TiN [Fm-3m], in shear on (001) along [110], other stresses relaxed / GGA-PBEsol (remark: not checked against measurements) / engineering shear strain at peak shear stress: 28 %
C [Fd-3m], in shear on (111) along [1-10], other stresses relaxed / GGA-PBEsol (remark: not checked against measurements) / engineering shear strain at peak shear stress: 28 %
gold [Fm3̄m], shear plane (001), shear direction [110], remaining stresses zero / RPBE (remark: not checked against measurements; in r2SCAN an instability sets in before the peak) / engineering shear strain at peak shear stress: 14 %
aluminium nitride [P6₃mc], WZ, (101̄0)[0001] shear loading, other σ_ij = 0 / GGA-PBEsol (remark: not checked against measurements; in r2SCAN an instability sets in before the peak) / engineering shear strain at peak shear stress: 29.3 %
gallium mononitride [P6₃mc], WZ, (0001)[11̄00] shear loading, other σ_ij = 0 / GGA-PBEsol (remark: not checked against measurements) / engineering shear strain at peak shear stress: 33.1 %
Mo [Im-3m], in shear on (123) along [-1-11], other stresses relaxed / r²SCAN (remark: not checked against measurements) / engineering shear strain at peak shear stress: 17.5 %
iridium [Fm3̄m], shear plane (111), shear direction [1̄1̄2], remaining stresses zero / RPBE (remark: not checked against measurements; in r2SCAN an instability sets in before the peak) / engineering shear strain at peak shear stress: 19 %
trisilicon tetranitride [P6₃/m], isostructural with β-Si₃N₄, shear plane (0001), shear direction [1̄21̄0], remaining stresses relaxed / RPBE (remark: not checked against measurements; the crystal gives way abruptly) / engineering shear strain at peak shear stress: 28 %
germanium [Fd3̄m], shear plane (110), shear direction [001], remaining stresses zero / GGA-PBEsol (remark: not checked against measurements) / engineering shear strain at peak shear stress: 24.5 %
zinc monoxide [P6₃mc], WZ, (0001)[21̄1̄0] shear loading, other σ_ij = 0 / RPBE (remark: not checked against measurements) / engineering shear strain at peak shear stress: 28 %
ZrN [Fm-3m], in shear on (001) along [110], other stresses relaxed / r²SCAN (remark: not checked against measurements) / engineering shear strain at peak shear stress: 28 %
SiC [P63mc], 4H polytype, in shear on (0001) along [2-1-10], other stresses relaxed / RPBE (remark: not checked against measurements) / engineering shear strain at peak shear stress: 31.5 %
WC [P-6m2], WC-type structure, in shear on (10-10) along [-12-10], other stresses relaxed / r²SCAN (remark: not checked against measurements) / engineering shear strain at peak shear stress: 28 %
niobium(III) nitride [Fm3̄m], shear plane (001), shear direction [110], remaining stresses zero / RPBE (remark: not checked against measurements; in r2SCAN the structure is unstable, or nearly so, even before it's strained; another distortion may set in much earlier; earlier instabilities weren't tested) / engineering shear strain at peak shear stress: 42 %
metallic silver [Fm3̄m], shear plane (111), shear direction [112̄], remaining stresses zero / GGA-PBEsol (remark: not checked against measurements) / engineering shear strain at peak shear stress: 14 %
zirconium boride [P6/mmm], AlB₂ structure, sheared on the (101̄0) plane in the [1̄21̄0] direction, all other stresses zero / GGA-PBEsol (remark: not checked against measurements) / engineering shear strain at peak shear stress: 20.2 %